First-principles data

We ran r²SCAN+rVV10 on BaIn2Sb2 in #194 (remark: only rough, in a semimetal) and found that its intermediate principal plasma energy normalized to the largest is 0.35.

When KNa2Bi3 in #123 is calculated with r²SCAN+rVV10, the intermediate principal plasma energy normalized to the largest is 1.

We ran r²SCAN+rVV10 on CaScTaN3 in P3m1 and found that its intermediate principal plasma energy normalized to the largest is 1.

We ran DFT (r2SCAN) on Li2MgBi in #225 and found that its intermediate principal plasma energy normalized to the largest is 1.

When Na7InS3 in #164 is calculated with r²SCAN+rVV10, the intermediate principal plasma energy normalized to the largest is 1.

We ran DFT (r2SCAN) on indium antimonide (remark: only rough, in a semimetal) and found that its intermediate principal plasma energy normalized to the largest is 1.

We ran DFT (r2SCAN) on InZrS2 in #166 and found that its intermediate principal plasma energy normalized to the largest is 1, its average interband ε_2 from 800 to 2500 nm is 8.5, its average 700–1350 nm optical absorption per particle volume for a small spherical nanoparticle in water is 16.3 μm² per μm³ and its average 400–700 nm optical absorption per particle volume for a small spherical nanoparticle in water is 12.4 μm² per μm³.

When SrYS2 in R-3m is calculated with DFT (r2SCAN), the intermediate principal plasma energy normalized to the largest is 1, the average interband ε_2 from 800 to 2500 nm is 3.6, the average 700–1350 nm optical absorption per particle volume for a small spherical nanoparticle in water is 35.4 μm² per μm³ and the average 400–700 nm optical absorption per particle volume for a small spherical nanoparticle in water is 17.7 μm² per μm³.

We ran DFT-PBEsol on CaAs in #189 (wavelength: 633, thickness: 10) (remark: only rough, in a semimetal) and found that its intermediate principal plasma energy normalized to the largest is 0.31.

We ran DFT (r2SCAN) on LiCuS4 in P21/c and found that its intermediate principal plasma energy normalized to the largest is 0.87 and its redness minus yellowness (a* − b*) is 35.

We ran DFT (r2SCAN) on Li5Pt3Sb3 in #119 and found that its intermediate principal plasma energy normalized to the largest is 1.

We ran r²SCAN+rVV10 on YBF in #166 and found that its intermediate principal plasma energy normalized to the largest is 1.

We ran r²SCAN+rVV10 on K2BaHgBi2 in #26 (remark: only rough, in a semimetal) and found that its intermediate principal plasma energy normalized to the largest is 0.65.

When Li3Pb4 in #123 is calculated with DFT (r2SCAN), the intermediate principal plasma energy normalized to the largest is 1.

We ran DFT (r2SCAN) on Nb4SiTe4 in #55 (wavelength: 633, thickness: 10) (remark: only rough, in a semimetal) and found that its intermediate principal plasma energy normalized to the largest is 0.22.

When SrCuSi in #194 is calculated with DFT (r2SCAN), the intermediate principal plasma energy normalized to the largest is 1.

We ran r²SCAN+rVV10 on Ta7O15 in #119 and found that its intermediate principal plasma energy normalized to the largest is 1.

When GeNb3S6 in #193 is calculated with r²SCAN+rVV10, the intermediate principal plasma energy normalized to the largest is 1.

We ran DFT (r2SCAN) on Ag2Nb3TeS6 in #38 and found that its intermediate principal plasma energy normalized to the largest is 1, its average interband ε_2 from 800 to 2500 nm is 1.5, its average 700–1350 nm optical absorption per particle volume for a small spherical nanoparticle in water is 1.6 μm² per μm³ and its average 400–700 nm optical absorption per particle volume for a small spherical nanoparticle in water is 9.0 μm² per μm³.

When BaGa in #221 is calculated with DFT (r2SCAN) (remark: only rough, in a semimetal), the intermediate principal plasma energy normalized to the largest is 1.

We ran r²SCAN+rVV10 on tantalum diphosphide in #12 (remark: only rough, in a semimetal) and found that its intermediate principal plasma energy normalized to the largest is 0.75.

When AcB6 in #191 is calculated with DFT (r2SCAN), the intermediate principal plasma energy normalized to the largest is 0.56.

When AlB2-type yttrium diboride is calculated with r²SCAN+rVV10, the intermediate principal plasma energy normalized to the largest is 1.

We ran r²SCAN+rVV10 on BaTh2P3 in #164 and found that its intermediate principal plasma energy normalized to the largest is 1.